{"formula": "vacant O site with NH introduced, near the interface of amorphous SiO2 on amorphous InGaZnO4", "case": "0.7 Å into the amorphous InGaZnO4 from interface 2", "xc": "HISS", "remark": "one site in one model; a lower structure may be missing; not checked against measurements", "E_B vs. free NH radical, positive if bound, constant charge +2 [eV]": 2.28, "E_b vs. free NH radical (E_F = E_VBM of a-InGaZnO4, positive if bound) [eV]": 2.28, "energy required to remove the bound NH as a free radical with the electron chemical potential at mid-gap of amorphous InGaZnO4 [eV]": 2.28, "binding energy relative to an isolated NH radical (positive if bound) with the Fermi level at the conduction band minimum of amorphous InGaZnO4 [eV]": 5.30}
{"formula": "vacant O site with NH introduced, near the interface of amorphous HfO2 on amorphous SiO2", "case": "1.2 Å into the amorphous HfO2 from interface 1", "xc": "HSE06", "remark": "one site in one model; a nearby site is lower; a lower state of another sort isn't counted; a lower structure may be missing; the passivant doesn't stay bonded at the defect; includes a wider rearrangement of the stack; not checked against measurements", "E_B vs. free NH radical, positive if bound, constant charge +2 [eV]": 2.72}